Crystal, Space group, Method, net magnetization [μ_B/atom]
Na2BeSe2, Ibam, r2SCAN+rVV10, 0.00